Crystal & Symmetry & Theory & Remark & Formation energy from the elements [eV atom⁻¹] \\
\hline
orthorhombic Hf3NbN4 & Pmmm & r2SCAN+rVV10 & - & -1.80 \\
tetragonal Pt2CuZn & P4/mmm & TPSS & - & -0.38 \\
trigonal HfMoTiN3 & P-3m1 & MS-PBEl & - & -1.09 \\
GaIn3As4 & P-3m1 & DFT-PBEsol & - & -0.01 \\
trigonal MgCd2SSe2 & P3m1 & DFT-PBEsol & - & -0.77 \\
tetragonal Zn2SeTe & I-42d & vdW-DF-cx & doubtful: it includes the strain energy of another functional's geometry & -0.51 \\
monoclinic GeSi3C3Sn & Cm & DFT-r2SCAN & - & 0.26 \\
orthorhombic Zn4SSe2Te & Pmm2 & r2SCAN+D3(BJ)-ATM & - & -0.79 \\
Na4SrAs2 & R-3m & DFT (LDA) & - & -0.66 \\
rhombohedral Cd3ZnSeTe3 & R3m & DFT-HSE06 & - & -0.64 \\
orthorhombic VGa & Cmmm & DFT (LDA) & - & -0.22 \\
tetragonal MgCu2SiSe4 & I-42m & DFT-r2SCAN & - & -0.64 \\